DFT results

| Compound | Space group | System | Theory | Remark | Result |
|---|---|---|---|---|---|
| tetragonal InBa4O(001) surface | I41/a, no. 88 | film 18.0 angstroms in thickness | r2SCAN | - | ⟨d_NN⟩ 2.706 Å; vertical distance between the film's topmost and bottommost nuclei 16.67 Å; shortest nearest-neighbor distance 2.480 Å |
| Ti6Cu4In5Pb | Amm2 | - | r2SCAN | - | V/N 17.4 Å3/atom |
| trigonal PtRhLa2P2 | P3m1, no. 156 | neutral vacancy on the lanthanum sublattice, 54-atom supercell | r2SCAN | - | N(E) within ~0.4 eV of E_F 0.433 states/eV per atom |
| tetragonal Ni2Pd5 | I4/mmm, no. 139 | - | LDA | - | N(E) within ~0.2 eV of E_F 1.849 states/eV per atom; spin polarisation of the electronic states near the Fermi level -35.40 %; largest single-site spin moment (m_max) 0.759 Bohr magnetons |
| ZnIn2SnO6 | R3 | neutral Zn-on-In antisite (site 1 of 2), 40-atom cell | r2SCAN | - | net spin magnetisation per cell 1 Bohr magnetons; largest single-site spin moment (m_max) 0.110 Bohr magnetons |
| orthorhombic BiSnAu2 | Pmmn, no. 59 | - | PBEsol | - | incompressibility 92 GPa |
| orthorhombic Co3Zn5Pt | Imm2, no. 44 | - | PET-OMat-S (machine-learned potential) | - | arithmetic mean of the Voigt and Reuss shear moduli 46.54 GPa; Young's modulus (Voigt–Reuss–Hill average) 125.3 GPa; max. Γ phonon freq. (computed cell) 219.4 cm^-1; energy of mixing ΔE_mix (reference states: PtZn8 and PtCo8, both in space group I4/mmm) 25.27 meV/atom; Hill-averaged Poisson ratio 0.346; aggregate compressional wave velocity V_P 4.461 km/s |
| CdZn3S2Te2 | Cm | Cu substituting for Zn (site 6 of 6), 1 in 12 | PBEsol+D3 | doubtful: it includes the strain energy of another functional's geometry | energy of substitution 0.96 eV |
| Ni3InBi | P-6m2 | (11-20) surface, 8.5 Å film | PET-OMat-S (machine-learned potential) | - | E_surf 0.75 J/m2 |
| tetragonal AlNi7(100) surface | I4/mmm, no. 139 | film 8.7 angstroms in thickness | r2SCAN+rVV10 | doubtful: it includes the strain energy of another functional's geometry | E_surf 2.82 J/m2 |
| monoclinic Ge3S2Se | P21/m, no. 11 | phosphorus dopant on a sulfur site (site 2 of 2), 1 out of 8 | MS0 | doubtful: it includes the strain energy of another functional's geometry | energy of substitution 0.77 eV |
| Sc6Si2C | Fm-3m | (111) surface, 15.0 Å film | r2SCAN | - | E_surf 1.25 J/m2 |